First-principles data

Q: What does PBEsol give for a neutral C-on-N antisite defect (site 2 of 2) in a sheet of ZnB2C8N8 (19-atom supercell) (remark: doubtful)?
A: The ionization energy is 9.42 eV.

Q: What does HISS give for N at the O position (site 2 of 4) in Na2BSO4F3 (space group P-1, no. 2) (N doping level: 12.5%) (remark: doubtful)?
A: The calculated widest gap near the Fermi level is 4.319 eV.

Task: estimate the r2SCAN result for Pb substituting for Pd (site 1 of 2) in D022 VPd3 (space group I4/mmm) (1 in 24).
Answer: substitution energy 0.21 eV

Task: estimate the PET-OMat-S (machine-learned potential) result for Fe5Co3Pd2 (space group P4/mmm, no. 123).
Answer: volume 12.4 Å³/atom

Task: estimate the r2SCAN result for the (010) PbCdOCl2 surface (space group P2_1/c, no. 14) (d_slab = 12.1 Å).
Answer: ionization energy 7.21 eV

Task: estimate the PBEsol result for the (11-20) Ag2AuIn surface (space group P3m1, no. 156) (d_slab = 9.0 Å).
Answer: work function 4.33 eV

Task: estimate the DD-r2SCANH result for Mn at the Ta position in Ba2LaTaO6 (space group C2/m, no. 12) (1-in-4 replacement).
Answer: calculated widest gap near the Fermi level 3.061 eV, calculated gap between filled and empty levels 1.123 eV, net spin moment of the cell 2 μB and largest spin moment on one atom 2.793 μB

Q: What does revPBE0 give for In4SnO8 (space group C2/m, no. 12)?
A: The calculated widest gap near the Fermi level is 3.502 eV and the calculated gap between filled and empty levels is 3.502 eV.